DFT results

| crystal | space group | system | theory | remark | surface energy [J/m2] |
|---|---|---|---|---|---|
| hexagonal Ag2Ba(11-20) slab | P6/mmm | 9.6 Å thick | HSE12 | doubtful: it includes the strain energy of another functional's geometry | 0.59 |
| tetragonal AuNb5Pd4(110) slab | P4/mmm | 3.9 Å thick | DFT-r2SCAN | - | 2.13 |
| tetragonal IrRu2Si3(110) slab | P4/mmm | 10.4 Å thick | DFT-HSE06 | doubtful: it includes the strain energy of another functional's geometry | 0.92 |
| PtAu | P4/nmm | (101) surface, 10.6 Å film | EAM (force field) | - | 1.00 |
| Sn5SSe4 | C2/m | (110) surface, 7.9 Å film | PET-MAD-S 1.6 (machine-learned potential) | doubtful: the cell, or its vacuum, may be too small for this result | 0.28 |
| monoclinic AlAs3In4P2(010) slab | Cm | 6.3 Å thick | DFT (LDA) | doubtful: it includes the strain energy of another functional's geometry | 0.78 |
| monoclinic CdHg4S6Zn(010) slab | Cm | 6.1 Å thick | DFT-PBEsol | - | 0.30 |
| tetragonal AuRhZr(110) slab | I4mm | 12.1 Å thick | r²SCAN+SOC | doubtful: it includes the strain energy of another functional's geometry | 1.47 |
| rhombohedral HfN4NbZr2(11-20) slab | R-3m | 6.4 Å thick | TM | doubtful: it includes the strain energy of another functional's geometry | 2.95 |
| orthorhombic LiO(001) slab | Pnma | 6.2 Å thick | DFT-r2SCAN | - | 1.02 |
| orthorhombic MoV3(001) slab | Cmcm | 8.6 Å thick | DFT-PBEsol | - | 2.77 |
| IrTe5 | C2/m | (010) surface, 10.2 Å film | PET-OMat-S (machine-learned potential) | - | 0.46 |
| BaRh2Ge2 | I4/mmm | (101) surface, 7.9 Å film | DFT-r2SCAN | - | 1.24 |
| orthorhombic GaTi3(100) slab | Pmmn | 9.2 Å thick | r²SCAN+rVV10+SOC | - | 2.25 |
| monoclinic Ag2Ba2Ca3(110) slab | C2/m | 8.4 Å thick | rev-vdW-DF2 | doubtful: it includes the strain energy of another functional's geometry | 0.55 |
| cubic GaIn8Pt3(111) slab | Pm-3m | 11.1 Å thick | DFT-r2SCAN | - | 0.78 |